DFT results

crystal & case & method & remark & ¹⁷O quadrupolar coupling constant C_Q [MHz] & electric field gradient asymmetry parameter \\
\hline
non-crystalline InGaZnO4 & O atom (bonded to 1 Ga and 2 Zn; 3.07 Å from the defect) at an O vacancy holding two H (charge 0; as two H on metals; the missing O was bonded to 1 Ga and 2 Zn; nearest metals Zn at 1.5 Å, Zn at 2.7 Å, Zn at 2.8 Å, Zn at 3.5 Å and Ga at 3.5 Å) & r²SCAN & such values missed their lab check; a learned potential made the glass; the structure isn't a minimum in HSE06; includes a lasting rearrangement of the glass & -2.46 & 0.42 \\